{"formula": "Sc₃TiSn₂N₂", "sg": "P3m1, trigonal", "xc": "DFT (PBEsol)", "remark": "without LO-TO splitting", "ω_max(Γ) [cm-1]": 520}
{"formula": "MgCo₂Cd", "sg": "P4/mmm, tetragonal", "xc": "MACE-MPA-0 (machine-learned potential)", "remark": "not the ground state; without LO-TO splitting", "ω_max(Γ) [cm-1]": 287}
{"formula": "Ga₂Al₃NP₄", "sg": "R3m, rhombohedral", "xc": "SevenNet-l3i5 (machine-learned potential)", "remark": "without LO-TO splitting", "ω_max(Γ) [cm-1]": 630}
{"formula": "C8H6I4", "sg": "P-1", "case": "at 3 GPa", "xc": "r²SCAN+D3(BJ)", "remark": "without LO-TO splitting", "ω_max(Γ) [cm-1]": 3193}
{"formula": "C₁₂H₁₂N₂Te₂", "sg": "P-1, triclinic", "case": "at 4 GPa", "xc": "r²SCAN+D3(BJ)", "remark": "without LO-TO splitting", "ω_max(Γ) [cm-1]": 3256}
{"formula": "Ga4AlN3As2", "sg": "Cm", "xc": "PET-OMAD-S (machine-learned potential)", "remark": "without LO-TO splitting", "ω_max(Γ) [cm-1]": 640}
{"formula": "ScInPo₂", "sg": "P-3m1, trigonal", "xc": "PET-MAD-S 1.6 (machine-learned potential)", "remark": "without LO-TO splitting", "ω_max(Γ) [cm-1]": 208}
{"formula": "BaZnBiSb", "sg": "I4/mmm, tetragonal", "xc": "PET-OMat-S (machine-learned potential)", "remark": "without LO-TO splitting", "ω_max(Γ) [cm-1]": 160}
{"formula": "Cd₂SnO₃", "sg": "P-3m1, trigonal", "xc": "MACE-MPA-0 (machine-learned potential)", "remark": "without LO-TO splitting", "ω_max(Γ) [cm-1]": 395}
{"formula": "Au₂FeGeSe₄", "sg": "Pmn2₁, orthorhombic", "xc": "PET-OMat-S (machine-learned potential)", "remark": "not the ground state; doubtful: it relaxed to a cell whose proportions differ from the given one's by over 8%; without LO-TO splitting", "ω_max(Γ) [cm-1]": 240}
{"formula": "Ba₄Hf₃O₁₀", "sg": "I4/mmm, tetragonal", "xc": "MACE-MPA-0 (machine-learned potential)", "remark": "without LO-TO splitting", "ω_max(Γ) [cm-1]": 702}
{"formula": "Au2WS4", "sg": "I-42m", "xc": "DFT-LDA", "remark": "without LO-TO splitting", "ω_max(Γ) [cm-1]": 439}
{"formula": "C₁₀H₁₂O₈", "sg": "P-1, triclinic", "case": "at 4.5 GPa", "xc": "rVV10", "remark": "without LO-TO splitting", "ω_max(Γ) [cm-1]": 3165}
{"formula": "AuCoS₂", "sg": "C2/c, monoclinic", "xc": "MACE-MPA-0 (machine-learned potential)", "remark": "without LO-TO splitting", "ω_max(Γ) [cm-1]": 341}
{"formula": "Zr₈W", "sg": "I4/mmm, tetragonal", "xc": "MACE-MPA-0 (machine-learned potential)", "remark": "without LO-TO splitting", "ω_max(Γ) [cm-1]": 149}
{"formula": "Nb₄MoGe₃", "sg": "I4/mcm, tetragonal", "xc": "PET-MAD-S 1.6 (machine-learned potential)", "remark": "without LO-TO splitting", "ω_max(Γ) [cm-1]": 301}
{"formula": "B6PN3Sb2", "sg": "P3m1", "xc": "DFT (PBEsol)", "remark": "without LO-TO splitting", "ω_max(Γ) [cm-1]": 1135}
{"formula": "VNb₂CN₂", "sg": "P-3m1, trigonal", "xc": "MACE-MPA-0 (machine-learned potential)", "remark": "without LO-TO splitting", "ω_max(Γ) [cm-1]": 505}
{"formula": "Ti₇Bi", "sg": "I4/mmm, tetragonal", "xc": "MACE-MPA-0 (machine-learned potential)", "remark": "without LO-TO splitting", "ω_max(Γ) [cm-1]": 217}
{"formula": "GeSiO4", "sg": "C2221", "case": "+0.5% biaxial strain in the (010) plane", "xc": "DFT (PBEsol)", "remark": "without LO-TO splitting", "ω_max(Γ) [cm-1]": 1096}
{"formula": "Ti₂W₂Cu₃", "sg": "P3m1, trigonal", "xc": "PET-MAD-S 1.6 (machine-learned potential)", "remark": "without LO-TO splitting", "ω_max(Γ) [cm-1]": 362}
{"formula": "C₂N₂O₆S₂", "sg": "C2/c, monoclinic", "case": "at 1.5 GPa", "xc": "PET-OMat-S+D3(BJ) (machine-learned potential)", "remark": "without LO-TO splitting", "ω_max(Γ) [cm-1]": 1697}
{"formula": "Pb₂MgSn₂Se₅", "sg": "R-3m, rhombohedral", "xc": "PET-OMat-S (machine-learned potential)", "remark": "without LO-TO splitting", "ω_max(Γ) [cm-1]": 225}
{"formula": "ScAgS₂", "sg": "P3m1, trigonal", "xc": "MACE-MPA-0 (machine-learned potential)", "remark": "without LO-TO splitting", "ω_max(Γ) [cm-1]": 347}
{"formula": "IrCuC₄", "sg": "Cmmm, orthorhombic", "xc": "HSE06 hybrid DFT", "remark": "without LO-TO splitting", "ω_max(Γ) [cm-1]": 763}
{"formula": "Nb2Rh2GaBi", "sg": "I-42d", "xc": "MACE-MPA-0 (machine-learned potential)", "remark": "without LO-TO splitting", "ω_max(Γ) [cm-1]": 216}
{"formula": "WMnAs", "sg": "P4/nmm", "xc": "DFT (PBEsol)", "remark": "not the ground state; without LO-TO splitting", "ω_max(Γ) [cm-1]": 262}
{"formula": "YSeCl", "sg": "Pmmn, orthorhombic", "xc": "MACE-MPA-0+D3(BJ) (machine-learned potential)", "remark": "without LO-TO splitting", "ω_max(Γ) [cm-1]": 257}
{"formula": "VCrC", "sg": "P-31m, trigonal", "xc": "SevenNet-l3i5 (machine-learned potential)", "remark": "without LO-TO splitting", "ω_max(Γ) [cm-1]": 703}
{"formula": "BaCu₃O₄", "sg": "Pm-3n, cubic", "xc": "DFT (PBEsol)", "remark": "without LO-TO splitting", "ω_max(Γ) [cm-1]": 542}
{"formula": "MnNi₄", "sg": "I4/m, tetragonal", "xc": "r2SCAN meta-GGA", "remark": "without LO-TO splitting", "ω_max(Γ) [cm-1]": 267}
{"formula": "C₈H₆BrN₃O₂", "sg": "P-1, triclinic", "case": "at 4 GPa", "xc": "r²SCAN+D3(BJ)", "remark": "without LO-TO splitting", "ω_max(Γ) [cm-1]": 3215}